First-principles data

Crystal; System; Functional; Remark; Result
clean TiN(100); "surface Ti atom (bonded to 5 N, and to S of the adsorbate; 0.1 Å below the adsorbate-free surface's top heavy atom) beside intact adsorbed EtSH, areal coverage of 0.86 per square nanometer"; r2SCAN ΔSCF on r2SCAN+rVV10 geometries; "its lab check passed, but had no case like this; its calibration, in a metal, may not carry over"; Ti 2p3/2 BE (vs. E_F, one-point calibration to experiment) 454.81 eV
bare C54-TiSi2(001); "surface Ti atom (bonded to H and 8 Si; level with the adsorbate-free surface's top heavy atom) beside reacted Ta(NtBu)(NEt2)3 (split into C12H29N3Ta (on Si and Ti) and C4H10N (on Si and Ti)), coverage 0.64 per nm²"; PBEsol ΔSCF on r2SCAN+rVV10 geometries; "its lab check passed, but had no case like this; the thin slab distorts; the surface is metastable, as it has a lower form; its calibration, in a metal, may not carry over; other products may be lower"; Ti 2p3/2 BE (vs. E_F, one-point calibration to experiment) 453.77 eV
anatase TiO2(001) hydroxylated to 4.7 terminal OH groups/nm²; "surface Ti atom (bonded to 5 O; 1.7 Å below the surface's top heavy atom; one of 9 alike)"; HSE06 ΔSCF on r2SCAN+rVV10 geometries; "the real surface's full reconstruction is left out; its calibration, in a metal, may not carry over; less sure for a transition metal in a compound"; Ti 2p3/2 photoelectron peak position on a vacuum-referenced binding-energy scale calibrated with one experimental line 463.44 eV
TiN(111)/a-HfO2/TiN(111) MIM structure with 5.2 added oxygen atoms per nm²; "Ti atom (bonded to 6 N at 2.07 to 2.16 Å; 2.3 Å into the electrode from the electrode's outer plane) in a stack"; r2SCAN ΔSCF; "atoms' shifts narrowly missed their lab check; one small model of the interface; the stack has a lower, rebuilt form"; "Ti 2p3/2 BE (vs. E_F, calibrated to one measured line) 455.21 eV; Ti 2p BE shift vs. the electrode-interior average 0.00 eV"
amorphous SiO2 with 4.1 OH groups/nm²; Ti atom (bonded to 4 F, and to 2 O of the surface) of intact adsorbed TiF4, areal coverage of 0.69 per square nanometer; PBEsol ΔSCF on r2SCAN+rVV10 geometries; "its lab check passed, but had no case like this; one small patch, and a learned potential made the glass; the surface is metastable, as it has a lower form; its calibration, in a metal, may not carry over; less sure, as electrons probably drifted into a level that the hole pulls down; less sure for a transition metal in a compound"; Ti 2p3/2 BE (vs. E_vac of the adsorbate-free surface, one-point calibration to experiment) 465.00 eV
TiN(001)/a-Al2O3/TiN(001) MIM structure with 5.2 added oxygen atoms per nm²; "Ti atom (bonded to 5 N at 2.05 to 2.16 Å; 2.2 Å from the defect's centre; 4.3 Å into the electrode from the electrode's outer plane) at an N vacancy (4.3 Å into the electrode from the electrode's outer plane) in a stack"; PBEsol ΔSCF on r2SCAN geometries; "atoms' shifts narrowly missed their lab check; one small model of the interface; the stack has a lower, rebuilt form"; "Ti 2p3/2 BE (vs. E_F, calibrated to one measured line) 455.20 eV; Ti 2p BE shift vs. the mean BE inside the defect-free electrode -0.29 eV; initial-state part of ΔE_B(Ti 2p) w.r.t. the mean E_B of interior electrode sites with the defect absent -0.33 eV; contribution of final-state effects to the titanium 2p XPS shift from the mean peak position inside the electrode of the defect-free system 0.04 eV"
hydroxylated α-Al2O3(0001) termination with 15.3 μ-OH/nm²; Ti atom (bonded to 4 Cl, and to 3 O of the surface) of intact adsorbed TiCl4, areal coverage of 0.73 per square nanometer; HSE06 ΔSCF on r2SCAN+rVV10 geometries; "its lab check passed, but had no case like this; its calibration, in a metal, may not carry over; less sure, as electrons probably drifted into a level that the hole pulls down; less sure for a transition metal in a compound"; Ti 2p3/2 BE (vs. E_vac of the adsorbate-free surface, one-point calibration to experiment) 462.19 eV
(010)-oriented monoclinic ZrO2 between two (001)-oriented TiN electrodes with O added at an areal density of 5.5 nm⁻²; "Ti atom (bonded to 2 O at 1.95 to 2.23 Å and 4 N at 1.97 to 2.19 Å; 3.1 Å from the defect's centre; in the electrode's outer plane) at Al on N's site (2.0 Å into the monoclinic ZrO2(010) from the electrode's outer plane) in a stack"; LAK ΔSCF on r2SCAN geometries; "atoms' shifts narrowly missed their lab check; one small model of the interface; includes a wider rearrangement of the stack; atoms move off their sites"; "Ti 2p3/2 BE (vs. E_F, calibrated to one measured line) 455.34 eV; Ti 2p BE shift vs. the mean BE inside the defect-free electrode 0.43 eV"